Simulation summary

formula; space group; system; method; remark; formation energy E_f [eV]
In4Al3As6Sb; No. 8; neutral arsenic monovacancy (site 2 of 6), 42-atom host supercell, chemical potentials taken from the elemental phases; r2SCAN; -; 3.03
K2PdNiH6; No. 164; neutral nickel self-interstitial, 30-atom host supercell, chemical potentials taken from the elemental phases; r2SCAN; -; 1.24
Cd2Hg3Te5; Cm; neutral Cd vacancy, 30-atom cell, from the pure elements; r2SCAN; doubtful; 2.39
HgZn5S3Se3; Pm; neutral S-on-Se antisite (site 3 of 3), 24-atom cell, from the pure elements; PET-MAD-S 1.6 (machine-learned potential); -; -0.23
Ta3NbW8; No. 156; neutral tantalum monovacancy (next to 1 Nb and 7 W), 36-atom host supercell, chemical potentials taken from the elemental phases; r2SCAN; -; 4.05
Rb2AgCrCl6; No. 225; neutral antisite silver on the chromium sublattice, 40-atom host supercell, chemical potentials taken from the elemental phases; r2SCAN; doubtful; 3.97
NiAg2Al3; P-6m2; neutral Al vacancy (3-fold site), 24-atom cell, from the pure elements; r2SCAN; -; 1.61
Ag2RhBr6; P-31m; neutral Br vacancy, 27-atom cell, from the pure elements; SevenNet-l3i5 (machine-learned potential); doubtful: it includes the strain energy of another functional's geometry; 0.88